m-hafnium oxide, Ti–S complex (Ti_Hf–S_O), charge -1, spin 1/2, on the O site with 3 Hf at a mean 2.08 Å, about C1 symmetry, nucleus: Ti with 5 O at 1.91 to 2.20 Å and 1 S at 2.31 Å, part of the defect and with the most spin; PBEsol on HSE06 geometries; atomic spin population (Voronoi partitioning): 0.806 electrons